Q: What does HSE06 on r2SCAN geometries give for an O atom (bonded to 2 In and 1 Zn; 2.90 Å from the defect) at interstitial H (charge -1; as H on metal; nearest metals Zn at 1.6 Å, In at 2.1 Å, Zn at 2.1 Å, Ga at 3.0 Å and In at 3.2 Å) in InGaZnO4 (amorphous, low density, 4.75 g/cm³) (remark: such values missed their lab check; a learned potential made the glass; usually not the lowest form at this charge)?
A: The quadrupole coupling C_Q of ¹⁷O is -5.78 MHz.

Q: What does HSE06 on r2SCAN geometries give for an O atom (bonded to 1 In, 1 Ga and 1 Zn; 2.54 Å from the defect) at an O vacancy (charge 0; the missing O was bonded to 3 Ga; nearest metals Ga at 1.4 Å, Ga at 1.7 Å, Ga at 1.9 Å, Zn at 3.5 Å and Zn at 3.5 Å) in amorphous In-Ga-Zn oxide (In:Ga:Zn = 1:3:2) (remark: such values missed their lab check; a learned potential made the glass)?
A: The quadrupole coupling C_Q of ¹⁷O is 5.78 MHz.

Q: What does r2SCAN give for an O atom (bonded to 1 In, 1 Ga and 1 Zn; 2.70 Å from the defect) at an O vacancy holding one H (charge +1; as H on metal; the missing O was bonded to 2 Ga and 1 Zn; nearest metals Ga at 1.8 Å, Zn at 1.9 Å, Ga at 2.6 Å, Ga at 2.7 Å and Ga at 3.7 Å) in non-crystalline In–Ga–Zn oxide with [In]:[Ga]:[Zn] = 2:1:1 (remark: such values missed their lab check; a learned potential made the glass)?
A: The quadrupole coupling C_Q of ¹⁷O is 4.82 MHz and the field-gradient asymmetry η is 0.58.

Q: What does LAK on r2SCAN geometries give for an O atom (bonded to 4 In; 2.99 Å from the defect) at interstitial H (charge +1; as a hydroxyl; nearest metals In at 2.5 Å, In at 2.6 Å, In at 2.7 Å, In at 2.9 Å and In at 3.0 Å) in amorphous In-Zn-O with In:Zn = 5:1 (remark: such values missed their lab check; a learned potential made the glass)?
A: The quadrupole coupling C_Q of ¹⁷O is 2.18 MHz.

Task: estimate the r2SCAN result for an O atom (bonded to 3 In; 3.45 Å from the defect) at an O vacancy (charge 0; the missing O was bonded to 2 In, 1 Ga and 1 Zn; nearest metals In at 1.7 Å, Zn at 1.9 Å, In at 2.5 Å, Ga at 2.6 Å and Zn at 3.5 Å) in non-crystalline In–Ga–Zn oxide with [In]:[Ga]:[Zn] = 4:2:3 (remark: such values missed their lab check; a learned potential made the glass; it may ionize in a larger cell).
Answer: quadrupole coupling C_Q of ¹⁷O 5.02 MHz and field-gradient asymmetry η 0.55

Q: What does r2SCAN give for an O atom (bonded to 1 In, 1 Ga and 2 Zn; 3.39 Å from the defect) at an O vacancy holding two H (charge 0; as two H on metals; the missing O was bonded to 1 In, 2 Ga and 1 Zn; nearest metals Zn at 1.9 Å, Ga at 2.0 Å, In at 2.2 Å, Ga at 3.0 Å and Ga at 3.2 Å) in non-crystalline In–Ga–Zn oxide with [In]:[Ga]:[Zn] = 1:2:1 (remark: such values missed their lab check; a learned potential made the glass; includes a lasting rearrangement of the glass)?
A: The quadrupole coupling C_Q of ¹⁷O is 3.50 MHz and the field-gradient asymmetry η is 0.14.

Q: What does LAK on r2SCAN geometries give for an O atom (bonded to 1 In, 1 Ga and 1 Zn; 2.86 Å from the defect) at interstitial H (charge +1; as a hydroxyl; nearest metals Zn at 2.3 Å, Zn at 2.5 Å, Ga at 2.5 Å, In at 2.9 Å and Ga at 3.0 Å) in amorphous In-Ga-Zn oxide (In:Ga:Zn = 1:1:2) (remark: such values missed their lab check; a learned potential made the glass)?
A: The quadrupole coupling C_Q of ¹⁷O is 5.28 MHz.

Q: What does r2SCAN give for an O atom (bonded to 4 Zn; to 3 Zn without the defect; 2.50 Å from the defect) at interstitial H (charge -1; as H on metal; nearest metals Zn at 1.7 Å, In at 1.9 Å, Zn at 2.5 Å, In at 2.9 Å and Zn at 3.2 Å) in amorphous In-Ga-Zn oxide (In:Ga:Zn = 1:1:4) (remark: such values missed their lab check; a learned potential made the glass; usually not the lowest form at this charge)?
A: The quadrupole coupling C_Q of ¹⁷O is 3.88 MHz and the field-gradient asymmetry η is 0.78.

Task: estimate the r2SCAN result for an O atom (neighbours Ga at 1.88 Å (which has 3 O), Zn at 1.96 Å (4 O), In at 2.24 Å (5 O), Zn at 2.31 Å (4 O); 2.24 Å from the defect) at an O vacancy (charge 0; the missing O was bonded to 2 In, 1 Ga and 1 Zn; nearest metals Ga at 1.5 Å, In at 1.9 Å, Zn at 2.0 Å, In at 2.6 Å and Ga at 3.0 Å) in non-crystalline In–Ga–Zn oxide with [In]:[Ga]:[Zn] = 3:1:2 (remark: such values missed their lab check; a learned potential made the glass).
Answer: quadrupole coupling C_Q of ¹⁷O -3.20 MHz and field-gradient asymmetry η 0.73

Task: estimate the HSE06 on r2SCAN geometries result for an O atom (bonded to 3 In and 1 Zn; 3.83 Å from the defect) at an O vacancy holding one H (charge -1; as H on metal; the missing O was bonded to 4 In; nearest metals In at 1.7 Å, In at 2.2 Å, In at 2.3 Å, In at 2.6 Å and In at 3.7 Å) in amorphous In-Ga-Zn oxide (In:Ga:Zn = 5:1:6) (remark: such values missed their lab check; a learned potential made the glass; it may ionize in a larger cell; metals trap two of the electrons, and in HSE06 such forms are almost never as stable as charge +1).
Answer: quadrupole coupling C_Q of ¹⁷O 0.80 MHz

Task: estimate the r2SCAN result for an O atom (bonded to 3 In and 1 Zn; 3.86 Å from the defect) at interstitial H (charge -1; as a hydroxyl; nearest metals Ga at 2.4 Å, In at 2.4 Å, Zn at 2.5 Å, Zn at 2.7 Å and In at 3.1 Å) in amorphous In-Ga-Zn oxide (In:Ga:Zn = 2:2:1) (remark: such values missed their lab check; a learned potential made the glass; metals trap two of the electrons, and in HSE06 such forms are almost never as stable as charge +1; includes a lasting rearrangement of the glass).
Answer: quadrupole coupling C_Q of ¹⁷O 1.90 MHz and field-gradient asymmetry η 0.45

Task: estimate the LAK on r2SCAN geometries result for an O atom (bonded to 3 In; 2.37 Å from the defect) at an O vacancy holding two H (charge 0; as two H on metals; the missing O was bonded to 4 In; nearest metals In at 2.0 Å, In at 2.1 Å, In at 2.9 Å, In at 3.2 Å and In at 3.6 Å) in amorphous In2O3 (remark: such values missed their lab check; a learned potential made the glass; the structure isn't a minimum in HSE06).
Answer: quadrupole coupling C_Q of ¹⁷O 3.70 MHz